DFT results

harmonic transition-state theory on RPBE//rev-vdW-DF2 run on the reaction Ti(C6H6)2* → Ti(cyclo[CCHCHCHCHCH])(C6H6)* + H* on Si-terminated TiSi(210) (axes b < c < a) finished: log10(kf/s⁻¹) at 200 °C = 1.2, log10(kf/s⁻¹) at 300 °C = 3.0, log10(kf/s⁻¹) at 400 °C = 4.2, log10 of the reverse rate constant in s⁻¹ at 300 °C, per site at unit coverages = 8.3, base-10 logarithm of the reactive sticking coefficient at 300 °C = -15.0
HSE06 on r2SCAN geometries run on amorphous InZnO_x (In/Zn = 5/1), Zn atom (neighbours O at 1.92, 1.93 and 1.95 Å; nearest metal In at 2.92 Å; 2.06 Å from the defect) at an O vacancy (charge +1; the missing O was bonded to 1 In and 2 Zn; nearest metals In at 1.7 Å, Zn at 2.1 Å, Zn at 2.7 Å, In at 3.6 Å and In at 3.6 Å) (remark: a learned potential made the glass; this form is never the stable one in HSE06) finished: s-orbital spin population in the atom's PAW sphere = 0.010 electrons, p-orbital spin population in the atom's PAW sphere = 0.028 electrons, nd↑ − nd↓ in the atom's PAW sphere = 0.014 electrons
r²SCAN run on amorphous 4:2:3 indium-gallium-zinc oxide, O atom (bonded to 1 In and 3 Zn; 2.68 Å from the defect) at an O vacancy (charge 0; the missing O was bonded to 3 In; nearest metals In at 1.5 Å, In at 2.1 Å, In at 2.5 Å, Zn at 2.8 Å and Zn at 3.3 Å) (remark: not checked against measurements; a learned potential made the glass; with the core hole its sign may differ) finished: O 1s binding energy shift without final-state effects, relative to the O average in the defect-free film = 0.45 eV, O 1s binding energy shift without final-state effects, relative to the same atom in the absence of the defect = -0.07 eV
transition-state theory on rev-vdW-DF2//r2SCAN+rVV10 run on bare Ru(0001) slab, reaction Ru(EtCp)2 → C14H17Ru* + H* (by C-H scission; Ru(EtCp)2 = bis(ethylcyclopentadienyl)ruthenium) at a full inhibitor layer of benzenethiol (bound by PhSH → C6H5* + S* + ½ H2; 1.9 per nm²), less one molecule per cell,, 1.57 nm² cell, gas at 10 Pa (remark: not checked against measurements; an unconfirmed saddle; no path to this product was searched; the inhibitors move aside, over an unknown barrier; with estimated vibrations) finished: log10 kr (reverse reaction, kr in s⁻¹) at 250 °C = 0.5